Computed values

Within r2SCAN, an O atom (bonded to 1 In and 2 Ga; 3.36 Å from the defect) at interstitial H (charge -1; as H on metal; nearest metals Ga at 1.5 Å, Ga at 2.8 Å, Ga at 3.1 Å, Ga at 3.3 Å and In at 3.4 Å) in amorphous In-Ga oxide (In:Ga = 1:5) (remark: such values missed their lab check; a learned potential made the glass; usually not the lowest form at this charge) is found to have a C_Q (e²qQ/h) of ¹⁷O of 5.61 MHz and a quadrupole asymmetry parameter η of 0.72.
Within rev-vdW-DF2, CCO* → CO* + C* on Mo(110) (remark: not checked against measurements) is found to have a surface reaction energy ΔE, each adsorbate in its own cell of -0.30 eV.
Within scalar-relativistic r²SCAN, an isolated pair of neutral Si and Hg atoms (lowest electronic state found, spin-unrestricted) is found to have an excess of α over β electrons at an interatomic distance of 2 Å of 2, an excess of α over β electrons at an interatomic distance of 2.2 Å of 2 and an excess of α over β electrons at an interatomic distance of 2.4 Å of 2.
Within rev-vdW-DF2, Ru(acac)(CO)2* dissociation on Ru(10-11) (forming Ru(CO)2* + acac*) (acac: acetylacetonate) (remark: this method missed its lab check) is found to have a forward activation barrier from the adsorbed reactant of 1.24 eV.
Within RPBE//r²SCAN+rVV10, the reaction O-H* + O-SiMe2(NMe2)* → (O)2SiMe2* + HNMe2 (later ligand exchange; following O-H* + SiMe2(NMe2)2 → O-SiMe2(NMe2)* + HNMe2; the grafted Si is bonded to one O of the surface) on a-InGaZnO4 surface, OH coverage 6.9 nm⁻² (A = 1.16 nm² per surface cell) (remark: r2SCAN+rVV10 missed its lab check on barriers; a higher saddle may lie on the way; may be largely strain; one patch of a glass that a learned potential made; the saddle covers only part of the step) is found to have an energy barrier of 1.48 eV.
Within r²SCAN-D4//ωB97X-D3(BJ), the gas-phase dissociation AlCl(NHtBu) → AlCl + NHtBu (remark: not checked against measurements) is found to have a ΔE_diss(0 K) of 2.38 eV.
Within r²SCAN+rVV10, the etch step (*O)Si(OH)3 + H3PO4(g) → *OH + Si(OH)3(OPO(OH)2)(g) (H3PO4 breaking the last Si-O back bond; once the site has reacted with 1 H2O) on hydroxylated α-quartz SiO2(0001) (9.7 geminal silanols/nm²) (simulation cell of 1.44 nm²) is found to have an O–H distance of the newly created bond at the product geometry of 0.98 Å.
A zirconium self-interstitial in monoclinic zirconium dioxide (charge +2, atom: O with 4 Zr at 2.12 to 2.23 Å, 2.1 Å from the defect) was studied in r2SCAN, where its net Bader charge on O in the ground state equals -1.34 e and its Δq_Bader(O) relative to the pristine bulk equals -0.04 e.
AsSiTa (space group P4/nmm) (r2SCAN-optimized geometry) was studied in LAK + Boltzmann transport with a constant relaxation time (remark: the same calculation in r2SCAN missed its lab check on Hall coefficients for a constant mean free path; the mean Hall coefficient's sign depends on the scattering that is assumed), where its ordinary R_H (B ∥ a, B → 0, 295 K) equals -3.25 ×10⁻¹⁰ m³/C, its ordinary Hall resistivity per unit field ρ_H/B at 295 K for weak B along c (negative for electron-like conduction) equals -4.05 ×10⁻¹⁰ m³/C and its directionally averaged low-field Hall coefficient R_0 at T = 295 K equals -3.52 ×10⁻¹⁰ m³/C.
An ordered monolayer of the phosphonic acid C11H25O4P (R-PO(OH)2 → RPO3H* + H*, R = 11-hydroxyundecyl, H* on a surface anion) on bare monoclinic HfO2(-111) substrate (molecular coverage 4.58 nm⁻², 2 per periodic cell) was studied in rev-vdW-DF2 (remark: this kind of calculation missed its lab check; a proton has passed between the heads, so the equation gives their average form), where its adlayer thickness from the outermost atom of the uncoated surface to that of the adsorbates, disregarding hydrogen equals 14.7 Å.
the reaction CH3NC(CH3)(O)NCH3* → Me-amd* + O* on Cu(111) (Me-amd: N,N'-dimethylacetamidinate) was studied in optB88-vdW//rev-vdW-DF2 (remark: not checked against measurements), where its surface reaction energy ΔE, each adsorbate in its own cell equals -1.22 eV.
A full inhibitor layer of aniline (bound by aniline + OH* → C6H6N* + H2O) on amorphous Al2O3 with 7.2 OH per nm² (1.11 nm² cell, 4.5 molecules per nm²) was studied in HSE06-D3(BJ)//r²SCAN+rVV10 (remark: r2SCAN+rVV10 missed its lab check on layers' densities and losses; one patch of a glass that a learned potential made; the full layer is unfavourable at 200 °C and 100 Pa; the slab has a lower form), where its mean reaction energy, ΔE_rxn, per molecule equals 0.17 eV and its reaction energy for returning the most weakly bound molecule to the layer equals 0.28 eV.
a free-standing (110) film of 3 cation layers cut from zinc blende (F-43m) ZnO (indexed on a 4.5 × 4.5 × 4.5 Å cell, bare) was studied in r²SCAN+rVV10 (remark: not checked against measurements), where its mean cation Bader charge Q_B in cation layer 1 from the surface, averaged over the upper and lower faces equals 1.21 e and its mean cation Bader charge Q_B in cation layer 2 from the surface, averaged over the upper and lower faces equals 1.25 e.
Within HSE06 ΔSCF, an O atom (bonded to 2 Si at 1.71 to 1.73 Å and 1 Ga at 2.22 Å; 1.4 Å into the amorphous SiO2 from the interface at the metal face (0001) of Al0.25Ga0.75N) in a stack of SiO2 on the polar faces of Al0.25Ga0.75N (remark: atoms' shifts narrowly missed their lab check; one small model of the interface) is found to have an O 1s core-electron binding energy shift (ΔCEBE), with the a-SiO2 interior average set to zero of 0.38 eV.
a neutral Ni atom interacting with a neutral Hf atom in vacuum (most stable electronic state found, E = 0 for the dissociated atoms) was studied in scalar-relativistic CCSD(T) (remark: not checked against measurements; lacks spin-orbit coupling, which matters here; less sure, as one determinant describes the pair poorly), where its V(r = 1.5 Å) equals 7.054 eV and its V(r = 2 Å) equals -2.614 eV.
the gas-phase reaction AlMe2(OiPr) → AlHMe2 + Me2CO was studied in r²SCAN-D4//PBE0-D3(BJ) (remark: not checked against measurements; the saddle lies below the separated products), where its H_TS − H_reactants at 298 K, single step equals 121.5 kJ/mol.